crystal; case; functional; remark; initial-state O 1s core-level binding energy shift relative to the O average in the defect-free film [eV]; defect-induced initial-state shift in the O 1s binding energy of the same atom [eV]
a-InGaZnO (In:Ga:Zn = 2:1:3); "O atom (bonded to 4 Zn; 3.02 Å from the defect) at an O vacancy holding one H (charge +1; as H on metal; the missing O was bonded to 1 In, 1 Ga and 2 Zn; nearest metals Zn at 1.8 Å, Zn at 1.9 Å, In at 2.2 Å, Ga at 2.3 Å and Zn at 3.4 Å)"; DFT (r2SCAN); "not checked against measurements; a learned potential made the glass; without the cell's charged background, about 0.2 eV higher per unit of positive charge; with the core hole its sign may differ"; -0.30; 0.12
amorphous Ga-Zn oxide (Ga:Zn = 5:1); "O atom (bonded to 3 Ga and 1 Zn; 3.72 Å from the defect) at an O vacancy (charge +2; the missing O was bonded to 3 Ga; nearest metals Ga at 1.7 Å, Ga at 2.4 Å, Ga at 2.7 Å, Ga at 2.9 Å and Ga at 3.2 Å)"; DFT (r2SCAN); "not checked against measurements; a learned potential made the glass; without the cell's charged background, about 0.2 eV higher per unit of positive charge; with the core hole its sign may differ"; 0.33; 0.17
amorphous ternary oxide containing indium and gallium in a mole ratio of 1 to 1; "O atom (of a hydroxyl; neighbours Ga at 1.81 Å (which has 4 O), Ga at 1.90 Å (4 O); H at 1.016 Å; 1.02 Å from the defect) at interstitial H (charge -1; as a hydroxyl; nearest metals Ga at 2.4 Å, Ga at 2.6 Å, Ga at 2.6 Å, In at 2.7 Å and In at 3.4 Å)"; DFT (r2SCAN); "not checked against measurements; a learned potential made the glass; metals trap two of the electrons, and in HSE06 such forms are almost never as stable as charge +1; without the cell's charged background, about 0.2 eV higher per unit of positive charge; with the core hole its sign may differ"; 1.05; 0.60
amorphous ternary oxide containing gallium and zinc in a mole ratio of 1 to 2; "O atom (bonded to 2 Ga and 1 Zn; 2.61 Å from the defect) at interstitial H (charge -1; as H on metal; nearest metals Zn at 1.7 Å, Ga at 1.8 Å, Ga at 2.7 Å, Zn at 2.8 Å and Zn at 3.0 Å)"; DFT (r2SCAN); "not checked against measurements; a learned potential made the glass; usually not the lowest form at this charge; includes a lasting rearrangement of the glass; without the cell's charged background, about 0.2 eV higher per unit of positive charge; with the core hole its sign may differ"; -0.12; -0.22
amorphous In-Ga-Zn oxide (In:Ga:Zn = 4:1:1); "O atom (bonded to 2 In and 1 Ga; 3.33 Å from the defect) at interstitial H (charge -1; as H on metal; nearest metals Ga at 1.6 Å, In at 2.8 Å, In at 3.1 Å, In at 3.3 Å and Ga at 3.3 Å)"; DFT (r2SCAN); "not checked against measurements; a learned potential made the glass; usually not the lowest form at this charge; without the cell's charged background, about 0.2 eV higher per unit of positive charge; with the core hole its sign may differ"; -0.58; -0.36
a-InGaZnO (In:Ga:Zn = 3:2:1); "O atom (bonded to 2 In, 1 Ga and 1 Zn; 2.65 Å from the defect) at interstitial H (charge -1; as H on metal; nearest metals In at 1.9 Å, In at 2.2 Å, In at 2.7 Å, In at 2.8 Å and Ga at 2.9 Å)"; DFT (r2SCAN); "not checked against measurements; a learned potential made the glass; usually not the lowest form at this charge; without the cell's charged background, about 0.2 eV higher per unit of positive charge; with the core hole its sign may differ"; 0.04; 0.08
a-InGaZnO (In:Ga:Zn = 1:4:1); "O atom (neighbours Ga at 1.79 Å (which has 3 O), Zn at 1.92 Å (4 O), In at 2.22 Å (6 O); 2.28 Å from the defect) at an O vacancy holding one H (charge +1; as H on metal; the missing O was bonded to 1 In, 1 Ga and 1 Zn; nearest metals Ga at 1.9 Å, In at 2.1 Å, Zn at 2.2 Å, Ga at 3.5 Å and Zn at 3.6 Å)"; DFT (r2SCAN); "not checked against measurements; a learned potential made the glass; without the cell's charged background, about 0.2 eV higher per unit of positive charge; with the core hole its sign may differ"; -0.34; 0.77
a-InGaZnO (In:Ga:Zn = 2:3:1); "O atom (bonded to 2 In and 1 Ga; 2.92 Å from the defect) at an O vacancy holding one H (charge -1; as H on metal; the missing O was bonded to 1 In, 2 Ga and 1 Zn; nearest metals In at 1.6 Å, Ga at 2.0 Å, Ga at 2.1 Å, Zn at 2.7 Å and Ga at 3.5 Å)"; DFT (r2SCAN); "not checked against measurements; a learned potential made the glass; it may ionize in a larger cell; metals trap two of the electrons, and in HSE06 such forms are almost never as stable as charge +1; without the cell's charged background, about 0.2 eV higher per unit of positive charge; with the core hole its sign may differ"; -0.59; -0.13
Ga2O3 with an amorphous structure; "O atom (bonded to 3 Ga; 3.16 Å from the defect) at an O vacancy holding two H (charge 0; as two H on metals; the missing O was bonded to 3 Ga; nearest metals Ga at 1.6 Å, Ga at 2.0 Å, Ga at 2.1 Å, Ga at 3.0 Å and Ga at 3.6 Å)"; DFT (r2SCAN); "not checked against measurements; a learned potential made the glass; with the core hole its sign may differ"; 0.42; 0.04
amorphous ternary oxide containing indium and zinc in a mole ratio of 2 to 1; "O atom (bonded to 2 In and 1 Zn; to 3 In and 1 Zn without the defect; 2.88 Å from the defect) at an O vacancy holding one H (charge +1; as H on metal; the missing O was bonded to 3 In; nearest metals In at 1.7 Å, In at 2.0 Å, In at 3.3 Å, Zn at 3.5 Å and In at 3.6 Å)"; DFT (r2SCAN); "not checked against measurements; a learned potential made the glass; includes a lasting rearrangement of the glass; without the cell's charged background, about 0.2 eV higher per unit of positive charge; with the core hole its sign may differ"; -0.03; -0.23
amorphous ternary oxide containing indium and gallium in a mole ratio of 1 to 5; "O atom (bonded to 3 Ga; 3.77 Å from the defect) at interstitial H (charge -1; as H on metal; nearest metals Ga at 1.5 Å, In at 2.5 Å, Ga at 2.8 Å, Ga at 2.9 Å and Ga at 3.2 Å)"; DFT (r2SCAN); "not checked against measurements; a learned potential made the glass; usually not the lowest form at this charge; without the cell's charged background, about 0.2 eV higher per unit of positive charge; with the core hole its sign may differ"; 0.37; -0.03
amorphous ternary oxide containing indium and gallium in a mole ratio of 1 to 2; "O atom (bonded to 3 In; 2.92 Å from the defect) at an O vacancy holding one H (charge +1; as H on metal; the missing O was bonded to 3 Ga; nearest metals Ga at 1.7 Å, Ga at 1.9 Å, Ga at 2.2 Å, In at 3.2 Å and Ga at 3.7 Å)"; DFT (r2SCAN); "not checked against measurements; a learned potential made the glass; includes a lasting rearrangement of the glass; without the cell's charged background, about 0.2 eV higher per unit of positive charge; with the core hole its sign may differ"; -0.02; 0.28